| Crystal | Symmetry | Functional | Result |
|---|---|---|---|
| tetragonal BaCu4SeS2 | P4/mmm | r2SCAN meta-GGA | Cu quadrupolar coupling magnitude 9.87 MHz; highest ν_NQR(Cu) 5.66 MHz; Se-site Vzz 11.3 ×10²¹ V/m²; electric field gradient asymmetry η at the selenium nucleus 0.00; S-site Vzz -1.44 ×10²¹ V/m²; electric field gradient asymmetry η at the sulfur nucleus 0.00 |
| tetragonal K3AgF4 | I4/mmm | r²SCAN shifted to the HSE06 gap | refractive index in the long-wavelength limit 1.49; ε∞ 2.21; optical constant n at 589 nm 1.50; birefringence in the long-wavelength limit 0.012; birefringence at 589 nm 0.014; Abbe number Vd 61 |
| tetragonal La5Ru2Ga | I4/mcm | r2SCAN meta-GGA | real part of the relative permittivity at 633 nm -7.3; dielectric loss factor ε″ at 633 nm wavelength 28 |
| Ti4Sb2AsP | P-3m1 | r2SCAN meta-GGA | K0 117 GPa |